{"formula": "V6W5Mo(001) surface", "sg": "Immm", "case": "12.9 Å film", "xc": "r2SCAN+SOC", "calculated band gap [eV]": 0.00}
{"formula": "LaRh4In6(100) surface", "sg": "I-42m", "case": "10.3 Å film", "xc": "BEEF-vdW", "calculated band gap [eV]": 0.00}
{"formula": "Ti2TaIr(110) surface", "sg": "P4/mmm", "case": "6.5 Å film", "xc": "v2-sregTM", "calculated band gap [eV]": 0.00}
{"formula": "SrCuSn2(001) surface", "sg": "Cmcm", "case": "9.0 Å film", "xc": "HSEsol", "calculated band gap [eV]": 0.00}
{"formula": "Ta2Co2AlSb", "sg": "I-42d", "xc": "optPBE-vdW", "calculated band gap [eV]": 0.88}
{"formula": "CaLa2ZrO6(010) surface", "sg": "P21/c", "case": "12.0 Å film", "xc": "DFT-HSE06", "calculated band gap [eV]": 4.54}
{"formula": "MgTi5N6(010) surface", "sg": "C2/m", "case": "8.9 Å film", "xc": "DFT-HSE06", "calculated band gap [eV]": 0.00}
{"formula": "FeCo4Ni(11-20) surface", "sg": "P3m1", "case": "7.4 Å film", "xc": "HSE12", "calculated band gap [eV]": 0.00}